When potassium red bronze (KMo<sub>3</sub>O<sub>9</sub>) is calculated with B3LYP, the calculated direct band gap is 1.47 eV.
We ran HSE06 hybrid DFT on antifluorite K<sub>2</sub>O (space group Fm-3m, #225) and found that its calculated direct band gap is 3.60 eV.